DFT results

compound, space group, system, method, result
HfCuGe, "Pnma, no. 62", -, r2SCAN, mean formation energy of a set of vacancies 1.54 eV
SrSc₂O₄, "Cmcm, no. 63", -, r2SCAN, bulk modulus K 155 GPa
iridarsenite (IrAs2), P21/c, interstitial H, the study of a defect in DD-RSH-CAM (with r2SCAN's lattice and size correction), DD-RSH-CAM donor ionization energy 0.22 eV; deepest defect level from the nearest band edge (DD-RSH-CAM) 0.22 eV
La₂UTe₄, "I4̄2d, no. 122", -, r2SCAN+rVV10, cell volume per atom 31.5 Å³/atom